DFT results

| Formula | Space group | Theory | Surface energy [J/m²] |
|---|---|---|---|
| monoclinic CdIn3GeN5 (10-2) | P21, #4 | r2SCAN | 1.38 |
| orthorhombic Mg3Te2Se (110) | Cmc21, #36 | r2SCAN+rVV10 | 0.48 |